At the LDA+U level, rutile MoO2 [P42/mnm] shows a density of states within about 0.2 eV of the Fermi level of 0.053 states/eV per atom, a spin polarisation near the Fermi level of 100 % and a largest spin moment on one atom of 1.991 μB.

According to r²SCAN, ZrAgGa2 [P4/mmm] has a density of states within about 0.2 eV of the Fermi level of 0.330 states/eV per atom and a mean Fermi velocity of 6.802 10⁵ m/s.

At the vdW-DF2 level, ScIrGa2 [Cmcm] (remark: doubtful: it relaxed to a cell whose proportions differ from the given one's by over 8%) shows a density of states within about 0.2 eV of the Fermi level of 0.670 states/eV per atom.

According to MS-B86bl, In4PN2Sb [P-4m2] has a density of states within about 0.2 eV of the Fermi level of 0.244 states/eV per atom.

According to r2SCAN+rVV10, SnHgSe2 [Pmmn] has a density of states within about 0.2 eV of the Fermi level of 0.037 states/eV per atom.

According to HSE, MoPt2-type VPt2 [Immm] (-2.25% biaxial strain parallel to (010)) has a density of states within about 0.2 eV of the Fermi level of 0.462 states/eV per atom, a mean Fermi velocity of 6.923 10⁵ m/s, an energy relative to the unstrained cell of 17.31 meV/atom and a mean in-plane stress, positive in tension of -9.426 GPa.

At the r2SCAN+SOC level, ZrNb2Si2C5 [R3m] shows a density of states within about 0.2 eV of the Fermi level of 0.357 states/eV per atom.

According to DFT-LDA, YPt2Ag [I4/mmm] has a density of states within about 0.2 eV of the Fermi level of 0.311 states/eV per atom and a mean Fermi velocity of 6.566 10⁵ m/s.

According to optB88-vdW, Ta2MoVC4 [Pmm2] has a density of states within about 0.2 eV of the Fermi level of 0.767 states/eV per atom.

According to GGA-PBEsol, HfPtNiZn [F-43m] has a density of states within about 0.2 eV of the Fermi level of 0.560 states/eV per atom and a mean Fermi velocity of 5.158 10⁵ m/s.

At the WC level, NiAs2 [Pnnm] (lattice parameters set to NiP2 values) shows a density of states within about 0.2 eV of the Fermi level of 0.302 states/eV per atom.

According to vdW-DF2, LiLaScCd [F-43m] has a density of states within about 0.2 eV of the Fermi level of 1.490 states/eV per atom and a mean Fermi velocity of 2.110 10⁵ m/s.

At the r2SCAN+SOC level, Y2PtAu [Amm2] (lattice parameters set to Y2PtCu values) shows a density of states within about 0.2 eV of the Fermi level of 0.534 states/eV per atom and a mean Fermi velocity of 4.583 10⁵ m/s.

At the vdW-DF3-opt1 level, HfTiNbCu [P4mm] (lattice parameters set to HfTiNbAu values) shows a density of states within about 0.2 eV of the Fermi level of 1.242 states/eV per atom and a mean Fermi velocity of 3.064 10⁵ m/s.

At the DFT-LDA level, CaZnIn [I4/mmm] shows a density of states within about 0.2 eV of the Fermi level of 0.464 states/eV per atom.

At the r²SCAN level, Pt4AuCu [P4/mmm] shows a density of states within about 0.2 eV of the Fermi level of 1.159 states/eV per atom, a Drude plasma energy (mean over directions) of 6.214 eV, a Drude plasma energy (in the basal plane) of 6.671 eV, a Drude plasma energy (along c) of 5.179 eV, a resistivity times mean free path, ρλ (mean over directions) of 6.560 10⁻¹⁶ Ω m² and a resistivity times mean free path, ρλ (in the basal plane) of 5.905 10⁻¹⁶ Ω m².

At the DFT-LDA level, Zr2AgAl [P4/mmm] (uniaxial [110] strain of +1.5%, laterally clamped) (remark: doubtful: the average over energy may be far from the value at the Fermi level itself, and can even change the other way) shows a density of states within about 0.2 eV of the Fermi level of 0.849 states/eV per atom.

At the r2SCAN+rVV10 level, Sr2MnO3 [Immm] (-1% strain applied along the [010] axis) shows a density of states within about 0.2 eV of the Fermi level of 0.111 states/eV per atom, a spin polarisation near the Fermi level of 5.03 % and a largest spin moment on one atom of 3.179 μB.

According to r²SCAN, Cs2ZnF5 [P4/mmm] (+2% biaxial strain in the (001) plane, other dimensions held) (remark: doubtful: the average over energy may be far from the value at the Fermi level itself, and can even change the other way) has a density of states within about 0.2 eV of the Fermi level of 0.878 states/eV per atom.

According to rSCAN, HfZrCTe [P-6m2] has a density of states within about 0.2 eV of the Fermi level of 0.213 states/eV per atom.

According to HSE12s, MoB3 [R-3m] (+2.4% biaxial strain in the (0001) plane, other dimensions held) has a density of states within about 0.2 eV of the Fermi level of 0.102 states/eV per atom, an energy relative to the unstrained cell of 23.58 meV/atom and a mean in-plane stress, positive in tension of 16.71 GPa.

According to HSE, CdTlF6 [R-3] has a density of states within about 0.2 eV of the Fermi level of 0.342 states/eV per atom.

According to r2SCAN+SOC, KVF2Cl2 [P4/mmm] has a density of states within about 0.2 eV of the Fermi level of 0.370 states/eV per atom, a largest spin moment on one atom of 1.858 μB and a largest orbital moment on one atom, in size of 0.023 μB.

At the rMS-RPBEl level, InSn [P-6m2] shows a density of states within about 0.2 eV of the Fermi level of 0.532 states/eV per atom and a mean Fermi velocity of 12.43 10⁵ m/s.